DFT results

Task: estimate the MACE-MPA-0 (machine-learned potential) result for Y2Ni3AlGe4 (space group P-4m2).
Answer: formation energy from the elements -0.7 eV atom⁻¹

Q: What does r2SCAN give for rhombohedral Cd2Pb5Se2Te5 (space group R3m)?
A: The cell volume per atom is 31 A^3/atom.

Task: estimate the HSE06 result for orthorhombic Cu3Ni2 (space group Immm) ((100) biaxial strain, ε = +1%) (remark: doubtful).
Answer: spin polarization ratio near the Fermi energy -22.76 %, ΔE vs. the undeformed cell 1.592 meV atom⁻¹ and mean in-plane stress σ∥ (positive = tensile) 1.940 GPa

Task: estimate the PBEsol result for GaAl4Sb5 (space group I-4m2) (remark: doubtful).
Answer: mean high-frequency relative permittivity 13.27 and zero-frequency electronic refractive index (directional average) 3.643

Q: What does EAM (force field) give for monoclinic Pt5Co2Fe (space group Cm)?
A: The isotropic aggregate VS is 2.000 km s⁻¹ and the Debye temperature from elastic constants is 282.8 K.

Q: What does RPA@r2SCAN give for trigonal WRu2VN4 (space group P3m1)?
A: The formation energy from the elements is 0.1 eV atom⁻¹.

Q: What does PBEsol+DMFT give for hexagonal CrTiP (space group P-62m) (ε_biax = +2.4% in the (0001) plane, all other strains zero)?
A: The largest long-lived d-shell local moment in the paramagnetic state is 0.309 μ_B, the largest instantaneous d-shell moment m_inst is 1.959 μ_B and the ratio of the quasiparticle effective mass to the band mass is 1.313.

Q: What does PBEsol give for monoclinic AuAgMo16 (space group C2/m) (+1.6% [100] uniaxial strain, lateral dimensions fixed)?
A: The calculated electronic band gap is 0.0 eV.

Q: What does r2SCAN+rVV10 give for monoclinic Pd2HfSe6 (space group C2/m) ((010) biaxial strain, ε = -1%)?
A: The first-shell Pd bond distance (max.) is 2.555 Å and the strain along the (010) plane normal is 0.384 %.

In the lab, unstrained Y2O3 (Ia-3) shows a band gap of 5.6 eV (approximate).
Q: What does HSE06 give for orthorhombic Y2O3 (space group Pbca) (lattice parameters set to In2O3 values)?
A: The calculated electronic band gap is 6.4 eV.

Q: What does PBEsol+DMFT give for Fe3PdTe8 (space group C2/m)?
A: The largest long-lived d-shell local moment in the paramagnetic state is 0.948 μ_B, the largest instantaneous d-shell moment m_inst is 1.846 μ_B and the ratio of the quasiparticle effective mass to the band mass is 1.799.

Task: estimate the r2SCAN result for tetragonal SnHgRb2Se4 (space group I-42m).
Answer: incompressibility 21 GPa

Task: estimate the PET-MAD-S 1.6 (machine-learned potential) result for Mg2CdZnTe4 (space group Cm).
Answer: incompressibility 38 GPa

Q: What does r2SCAN give for orthorhombic PtCdSi (space group Pnma)?
A: The calculated electronic band gap is 0.0 eV.

Task: estimate the HSE06 result for monoclinic TlAsP2S6 (space group P2_1).
Answer: calculated Eg^dir 3.175 eV

Task: estimate the PET-MAD-S 1.6 (machine-learned potential) result for tetragonal MoTi2Cd (space group P4/mmm).
Answer: cell volume per atom 17 A^3/atom